| Compound | Symmetry | System | Method | Remark | Result |
|---|---|---|---|---|---|
| Co<sub>5</sub>NiSe<sub>8</sub> | I-4m2 | neutral nickel antisite on the selenium site (Ni<sub>Se</sub>) (next to 4 Co), 28-atom cell | r²SCAN+rVV10 | doubtful: the cells may be in different spin or electronic states, so their differences needn't come from the stated change | net μ<sub>spin</sub> per cell 2.97 μ_B |
| Ca<sub>2</sub>Pd<sub>3</sub>Sb<sub>4</sub>Ti | C222 | phosphorus at the antimony position (P<sub>Sb</sub>) (site 1 of 3), 1 in 12 | MS-B86bl | doubtful | net μ<sub>spin</sub> per cell 1.337 μ_B; maximum local spin moment 0.434 μ_B |